Simulation summary

Crystal, Space group, Case, Functional, Remark, Result
FeSi-type AlPd, -, "Pt-on-Pd substitution, 1 of 16 replaced", DFT (LDA), -, average DOS within approximately ±0.4 eV of the Fermi level 0.272 states/eV per atom
ordered W0.5Mo0.5Si, P4mm, "(110) surface plane, 6.7 Å slab", DFT (r2SCAN), -, γ_surf 2.29 J/m²
AsCoS, P2_13, "Se-on-As substitution, 1 of 8 replaced", DFT (LDA), doubtful: it includes the strain energy of another functional's geometry, substitution energy 0.53 eV
OsGa2, Fddd, -, LAK, doubtful: it includes the strain energy of another functional's geometry, formation energy per atom -0.22 eV atom⁻¹
SrMoO4, P21/c, -, DFT (r2SCAN), -, computed smallest valence-to-conduction band gap at the same k-point 4.692 eV
HMgN, Ama2, "P-on-N substitution, 1 of 16 replaced", GW (G₀W₀@r2SCAN), -, computed largest gap near EF 4.164 eV; computed ε(lowest unoccupied) − ε(highest occupied) 4.164 eV
Li8Pb3, C2/m, "(110) surface, 4.0 Å film", DFT (r2SCAN), -, γ_surf 0.57 J/m²
Mn5Fe, P-6m2, -, DFT-PBEsol, -, density 8.877 g/cm^3; nearest-neighbor distance averaged over all atoms 2.273 Å; lattice parameter along the a axis 3.840 Å; unit cell dimension c 4.842 Å; average bond length from Fe to its 11 closest atoms 2.418 Å; average bond length from Mn to its 11 closest atoms 2.456 Å
AgAuLa2Mg4, Amm2, -, DFT-PBEsol, -, incompressibility 53 GPa
Mn2NiO8, -, "Tc substituting for Mn in a sheet, 1 in 6", DFT-PBEsol, -, computed largest gap near EF 0.392 eV; computed ε(lowest unoccupied) − ε(highest occupied) 0.392 eV
ordered CsLaS0.5Se1.5, P3m1, "As-on-Se substitution (site 2 of 3), 16.7% As doping", DFT-PBEsol, -, total magnetization of the cell 0.930 Bohr magnetons; largest atomic spin magnetic moment 0.570 Bohr magnetons
CoCuInSb, Pmn2_1, -, hybrid DFT (HSE06), -, computed band gap 0.00 eV